ordered Cd0.5Zn0.5Se0.75Te0.25(010) surface in Cm, 8.4 Å film by PBE+D3 (remark: doubtful: it includes the strain energy of another functional's geometry) → surface energy 0.3 J/m²
FeB-type hafnium monosilicide(100) surface in Pnma, 10.3 Å film by PBEsol → surface energy 2.7 J/m²
zinc-blende indium mononitride(110) surface, 3.5 Å film by r2SCAN → surface energy 1.3 J/m²
MoAl12 in Im-3, (001) surface, 11.4 Å film by PET-OMAD-S (machine-learned potential) → surface energy 1.3 J/m²
KNaTe(001) surface in Pnma, 9.4 Å film by BLYP → surface energy 0.2 J/m²
fluorite-type nickel disilicide(111) surface, 15.6 Å film by r2SCAN (remark: doubtful: it includes the strain energy of another functional's geometry) → surface energy 1.1 J/m²
Ta2WMo2 in Cm, (010) surface, 9.1 Å film by RPBE (remark: doubtful: it includes the strain energy of another functional's geometry) → surface energy 2.8 J/m²
CoAg2Cu(010) surface in C2/m, 6.7 Å film by PW91 (remark: doubtful: it includes the strain energy of another functional's geometry) → surface energy 1.2 J/m²
In2NAs(100) surface in Pmn21, 5.8 Å film by PBE+D3(BJ) (remark: doubtful: it includes the strain energy of another functional's geometry) → surface energy 0.7 J/m²
IrCoSi2(001) surface in P21, 4.6 Å film by PBEsol → surface energy 1.8 J/m²
La2Ni2In(100) surface in P4/mbm, 7.5 Å film by MACE-MPA-0 (machine-learned potential) → surface energy 0.9 J/m²
platinum dibismuthide (PtBi2) in I4/mmm, (100) surface, 10.2 Å film by LDA (remark: doubtful: it includes the strain energy of another functional's geometry) → surface energy 0.6 J/m²
nickel trialuminide (NiAl3) in C2/m, (010) surface, 5.6 Å film by EAM (force field) → surface energy 1.4 J/m²
iron palladium (FePd) in P63/mmc, (10-10) surface, 6.9 Å film by MEAM (force field) → surface energy 1.8 J/m²
rammelsbergite (NiAs2) in Pnnm, (001) surface, 8.8 Å film by PET-OMat-S (machine-learned potential) → surface energy 1.0 J/m²
delafossite CuScO2 in R-3m, (10-10) surface, 3.7 Å film by PBEsol → surface energy 2.2 J/m²
ordered In0.4Ga0.6P0.4As0.6(010) surface in Imm2, 6.1 Å film by LAK (remark: doubtful: it includes the strain energy of another functional's geometry) → surface energy 0.8 J/m²
AgCrSe2 in R3m, (11-20) surface, 7.5 Å film by SevenNet-l3i5 (machine-learned potential) → surface energy 0.4 J/m²
CuPt-ordered InAlP2 in R3m, (11-20) surface, 8.1 Å film by PBEsol (remark: doubtful: it includes the strain energy of another functional's geometry) → surface energy 0.8 J/m²
tetragonal SrTiO3 in I4/mcm, (100) surface, 10.9 Å film by PBE (remark: doubtful: it includes the strain energy of another functional's geometry) → surface energy 1.0 J/m²
ordered Cd0.5Zn0.5S(11-20) surface in R3m, 3.9 Å film by PBEsol → surface energy 0.4 J/m²
TaP in I41md, (110) surface, 8.2 Å film by WC (remark: doubtful: it includes the strain energy of another functional's geometry) → surface energy 2.6 J/m²
PtPd3Ni2Si3(010) surface in Amm2, 10.6 Å film by LDA (remark: doubtful: it includes the strain energy of another functional's geometry) → surface energy 2.5 J/m²
MgCd2SeTe2 in P3m1, (11-20) surface, 4.5 Å film by PBE → surface energy 0.2 J/m²
B2 YRh(110) surface in Pm-3m, 12.0 Å film by MACE-MPA-0 (machine-learned potential) → surface energy 1.1 J/m²
CoVP2(11-20) surface in P63/mmc, 8.2 Å film by MACE-MPA-0 (machine-learned potential) → surface energy 1.8 J/m²
PdPb2(101) surface in I4/mcm, 6.7 Å film by r2SCAN (remark: doubtful: it includes the strain energy of another functional's geometry) → surface energy 0.6 J/m²
AlB2-type CaGa2(11-20) surface, 6.5 Å film by PET-OMAD-S (machine-learned potential) → surface energy 1.0 J/m²
La2AgCuSi2(11-20) surface in P-6m2, 4.2 Å film by PBEsol → surface energy 1.3 J/m²
ordered In0.6Al0.4As(100) surface in Imm2, 4.2 Å film by PET-OMAD-S (machine-learned potential) → surface energy 0.5 J/m²
ordered In0.5Ga0.5Sb0.5As0.5(11-20) surface in R3m, 4.3 Å film by PBE (remark: doubtful: it includes the strain energy of another functional's geometry) → surface energy 0.4 J/m²
Li2AgPb(110) surface in F-43m, 4.7 Å film by LDA (remark: doubtful: it includes the strain energy of another functional's geometry) → surface energy 0.7 J/m²